Calculated properties

Compound, Case, Method, Remark, Result
Mo(N(CH3)2)3 on Mo(321) with 13.2 O atoms per nm² preadsorbed, cell cross-section 1.67 nm^2, RPBE//rev-vdW-DF2, the same calculation in rev-vdW-DF2 missed its lab check on clean surfaces; the layer has a lower arrangement that the search missed, "formation energy (against Mo(s), CH4(g), NH3(g) and H2(g)) 6.75 eV"
Si vacancy near the SiO2/Si(111) interface, "Si region, 4.9 Å from interface no. 1, 4 Si in the site's first coordination shell, ε_F at the Si valence band top, atoms exchanged with elemental Si", r2SCAN, one site in one model; a nearby site is lower; a lower state of another sort isn't counted; not checked against measurements, formation energy (charge +1) 3.78 eV; formation energy (charge 0) 3.64 eV; formation energy (charge -1) 4.24 eV
near-interface H interstitial at Al2O3 on In0.5Ga0.5As(110), "6.0 Å into the amorphous Al2O3 from interface 2, the lower (110) face of In0.5Ga0.5As against Al2O3, bonded to 1 O at charge +1, bonded to 2 Al at charge -1, Fermi level at the VBM of In0.5Ga0.5As, against H2 molecules", HISS, one site in one model; includes a wider rearrangement of the stack; its depth differs with its charge; not checked against measurements, formation energy (charge -1) 0.59 eV
Rh(CF3C(O)CC(CF3)O) adsorbed on Rh(100), -, RPBE//rev-vdW-DF2, the same calculation in rev-vdW-DF2 missed its lab check; a bond is so stretched that an adsorbate may be little more than its pieces; a ligand is bound by another atom than usual, "formation energy (against Rh(s), H2O(g), CH4(g), HF(g) and H2(g)) 12.51 eV"
amorphous indium gallium zinc oxide (In:Ga:Zn = 2:1:3 in atomic ratio) with interstitial oxygen, "at a site where it rests at charge 0 as a peroxide ion, with O bonded to Zn at 1.95 Å, Zn at 2.13 Å, In at 2.24 Å, and O bonded to Zn at 2.02 Å, Ga at 2.16 Å, Zn at 2.47 Å, Fermi level at the conduction band minimum, against ½O2", HISS, "a learned potential made the glass; not checked against measurements, and a related check on crystals missed; one site in one model", formation energy (charge -2) -1.72 eV
HCO adsorbed on Ir(111) precovered with 3.9 CO per nm², 1.03 nm² cell, rev-vdW-DF2, this method missed its lab check on clean surfaces, "formation energy (against CH4(g), H2O(g) and H2(g)) 1.33 eV; change in adsorption energy from the clean surface (positive if weaker) 0.19 eV"
P vacancy near the interface of Al2O3 on InP(001) with In surface termination, "1.9 Å into the InP from interface 2, the lower cation-terminated (001) face of InP against Al2O3, at a site bonded to 4 In, Fermi level at the VBM of InP, against black P", r2SCAN, one site in one model; the defect moves or rebonds away from this site; includes a wider rearrangement of the stack; not checked against measurements, formation energy (charge +3) -1.11 eV; formation energy (charge +2) -0.29 eV; formation energy (charge +1) 0.32 eV
atomic H adsorbed on Al/Rh-terminated RhAl(110) precovered with 11.9 H per nm², 1.01 nm² cell, RPBE//rev-vdW-DF2, the same calculation in rev-vdW-DF2 missed its lab check on clean surfaces, formation energy (against H2(g)) 0.02 eV; change in adsorption energy from the clean surface (positive if weaker) 0.38 eV
H_i near a-SiO2 on β-Ga2O3(-201), "5.2 Å into the β-Ga2O3 from interface 1, bonded to 1 O at charge +1, bonded to 1 Ga at charge -1, Fermi level at the VBM of β-Ga2O3, against H2 molecules", HISS, one site in one model; not checked against measurements, formation energy (charge -1) 5.61 eV
atomic H adsorbed on Si-terminated tetragonal MoSi2(112) precovered with 1.8 C6H6 per nm², cell cross-section 1.65 nm^2, optB88-vdW//rev-vdW-DF2, the same calculation in rev-vdW-DF2 missed its lab check on clean surfaces; an adsorbed state may be short-lived, formation energy (against H2(g)) -0.38 eV
"V_O defect in amorphous In-Zn oxide, In/Zn = 2/1", "averaged over 4 sites with 4 In neighbours around the O site, E_F at the CBM, relative to ½O2", HSE06, a learned potential made the glass; not checked against measurements, formation energy (charge +2) 1.64 eV
SiHCl2 adsorbed on Si-terminated tetragonal WSi2(112) precovered with 6.4 Br per nm², 1.24 nm² cell, optB88-vdW//rev-vdW-DF2, "the same calculation in rev-vdW-DF2 missed its lab check on clean surfaces; the surface itself rearranges; the layer rearranges into a higher form than its reference, and a lower one may exist; the layer has a lower arrangement that the search missed", "formation energy (against HCl(g), SiH4(g) and H2(g)) -1.63 eV"
O interstitial close to the Si(001)/HfSiO4 interface, "0.8 Å into the amorphous HfSiO4 from interface 2, the lower (001) face of Si against HfSiO4, bonded to 2 Hf at charge 0, bonded to 1 Hf + 1 Si at charge -2, Fermi level at the VBM of Si, against O2 molecules", HISS, one site in one model; includes a wider rearrangement of the stack; the defect moves or rebonds away from this site; not checked against measurements, formation energy (charge 0) -2.82 eV
CH adsorbed on Al-terminated θ-CuAl2(001) precovered with 5.5 N per nm², 1.46 nm² cell, rev-vdW-DF2, this method missed its lab check on clean surfaces; the surface itself rearranges, formation energy (against CH4(g) and H2(g)) 0.55 eV; change in adsorption energy from the clean surface (positive if weaker) -0.19 eV
an O vacancy holding one H in amorphous In-Sn oxide (In:Sn = 9:1), "mean over sites, Fermi level at the conduction band minimum, against ½O2 and ½H2", r2SCAN, "a learned potential made the glass; not checked against measurements; some of its traps are shallow in r2SCAN, and may ionise in a larger cell; at some sites another trap is over 1 eV lower", formation energy (charge -1) 5.92 eV
Cl_O defect in a-Ga-Zn-O (Ga/Zn = 1/2), "O site originally coordinated by Ga (1.85 Å) and three Zn (2.01, 2.01, 2.10 Å), E_F at the CBM, referenced to ½Cl2 and ½O2", HSE06 (relaxed in HSE06), a learned potential made the glass; not checked against measurements; one site in one model; may include the glass's own relaxation; includes a lasting rearrangement of the glass, formation energy (charge +1) 1.98 eV
SiCl2CH3/Mo5Si3(110) (Si-terminated), -, rev-vdW-DF2, this method missed its lab check, "formation energy (against CH4(g), SiH4(g), HCl(g) and H2(g)) -2.55 eV"
Ga_Si near the interface of the Si3N4-capped polar faces of Al0.25Ga0.75N, "4.0 Å into the amorphous Si3N4 from interface 1, the metal face, (0001), of Al0.25Ga0.75N against Si3N4, at a site bonded to 4 N, Fermi level at the VBM of Al0.25Ga0.75N, against α-Ga and Si", HSE06, one site in one model; its rebonding leaves an atom further out short of a bond; a hybrid's energy for a metal is a doubtful reference; not checked against measurements, formation energy (charge +1) 3.12 eV
interstitial H near the a-La2O3/a-SiO2 interface, "distance to interface 2 = 1.8 Å, in a-La2O3, CN(O) = 1 at q = +1, CN(La) = 3 at q = -1, E_F - E_VBM(a-La2O3) = 0, μ referenced to H2 molecules", HISS, "one site in one model; the H stays a proton, with its electrons on the stack's own atoms; not converged with the cell's size; not checked against measurements", formation energy (charge 0) 1.07 eV
CH3C(CH)O adsorbed on Pt(111), -, RPBE//rev-vdW-DF2, the same calculation in rev-vdW-DF2 missed its lab check, "formation energy (against CH4(g), H2O(g) and H2(g)) 3.98 eV"
cyclo[C(CHCH2)CHCHCHCH] adsorbed on Al-terminated Ni2Al3(10-11), -, rev-vdW-DF2, this method missed its lab check, formation energy (against CH4(g) and H2(g)) 5.70 eV
"SiHCl2 adsorbed on (111)-oriented, Ni/Si-terminated NiSi after prior adsorption of 1.7 CH2CHCH2 per nm²", cell cross-section 1.16 nm^2, optB88-vdW//rev-vdW-DF2, the same calculation in rev-vdW-DF2 missed its lab check on clean surfaces, "formation energy (against HCl(g), SiH4(g) and H2(g)) -2.85 eV; change in adsorption energy from the clean surface (positive if weaker) -0.09 eV"
C2H5 adsorbed on Ru(0001) precovered with 4.9 C2H5 per nm², 1.02 nm² cell, optB88-vdW//rev-vdW-DF2, the same calculation in rev-vdW-DF2 missed its lab check on clean surfaces; the layer has a lower arrangement that the search missed, formation energy (against CH4(g) and H2(g)) 1.10 eV; change in adsorption energy from the clean surface (positive if weaker) 0.28 eV
H_i in a-In-Si-O (In:Si = 5:1), "site-averaged over 6 sites (2 In around each), E_F = CBM, vs ½H2", HSE06, a learned potential made the glass; not checked against measurements, "formation energy (charge -1, counting only the hydride at -1) 1.14 eV"
Al substituting for Ga near the a-Al2O3/a-InGa3Zn2O8 interface, "2.1 Å into the amorphous InGa3Zn2O8 from interface 1, at a site bonded to 4 O, Fermi level at the VBM of amorphous InGa3Zn2O8, against fcc Al and α-Ga", r2SCAN, one site in one model; not checked against measurements, formation energy (charge 0) -2.76 eV
substitutional Cl at the O site in amorphous InGaZnO4, "parent site O, CN = 3: Ga 1.83 Å, Zn 1.93 Å, Zn 1.96 Å, Fermi level: CBM, references: ½Cl2, ½O2", HISS, a learned potential made the glass; not checked against measurements; one site in one model; includes a lasting rearrangement of the glass, formation energy (charge +1) 0.62 eV
cyclo[C(CH3)(Si)CHCHCHCH] adsorbed on Sc/Si-terminated ScSi(010) (axes c < a < b), -, optB88-vdW//rev-vdW-DF2, "the same calculation in rev-vdW-DF2 missed its lab check; some starts fell apart, so it may be short-lived", "formation energy (against CH4(g), SiH4(g) and H2(g)) 5.25 eV"
near-interface oxygen interstitial in a-Al2O3/bixbyite-In2O3(001), "2.7 Å into the amorphous Al2O3 from interface 2, bonded to 1 Al + 1 In + 1 O at charge +2, bonded to 3 Al at charge -2, Fermi level at the VBM of bixbyite In2O3, against O2 molecules", HISS, one site in one model; not converged with the cell's size; its depth differs with its charge; not checked against measurements, formation energy (charge +2) -2.76 eV
a Si vacancy near the interface of Si2N2O on Si(001), "9.0 Å into the Si from interface 2, at a site bonded to 4 Si, Fermi level at the VBM of Si, against Si", HISS, one site in one model; the defect moves or rebonds away from this site; not checked against measurements, formation energy (charge -1) 5.48 eV; formation energy (charge -2) 6.77 eV
an O vacancy near the interface of orthorhombic HfO2(100) on amorphous SiO2, "3.0 Å into the orthorhombic HfO2 from interface 2, at a site bonded to 4 Hf, Fermi level at the VBM of orthorhombic HfO2, against O2 molecules", HISS, one site in one model; the defect moves or rebonds away from this site; a nearby site is lower; a lower state of another sort isn't counted; not checked against measurements, formation energy (charge +2) -3.34 eV
SiH3SiH2 adsorbed on the Co/Si-terminated (100) surface of CoSi precovered with 1.3 iPr-amd per nm², "1.56 nm² cell, iPr-amd: N,N'-diisopropylacetamidinate", RPBE//rev-vdW-DF2, the same calculation in rev-vdW-DF2 missed its lab check on clean surfaces, formation energy (against SiH4(g) and H2(g)) -1.13 eV
Ru(CO)2 on RuAl(100) with Al termination and an O precoverage of 16.7 per nm², cell cross-section 1.07 nm^2, r2SCAN+rVV10//rev-vdW-DF2, the same calculation in rev-vdW-DF2 missed its lab check on clean surfaces; the surface itself rearranges; the layer rearranges into a lower form than its reference; the layer has a lower arrangement that the search missed, "formation energy (against Ru(s), CH4(g), H2O(g) and H2(g)) 3.91 eV"